Simulation summary

Crystal & Symmetry & Case & Functional & Remark & Substitutional energy [eV] \\
\hline
Zr2SnSiTe2 & P-4m2 & Ta substituting for Zr, 1 in 8 & SCAN & doubtful: it includes the strain energy of another functional's geometry & 2.50 \\
Mg2Y3Au3In & Cm & mercury replacing gold (next to 2 In, 4 Mg and 3 Y), 1 out of 9 & DFT (r2SCAN) & - & 0.84 \\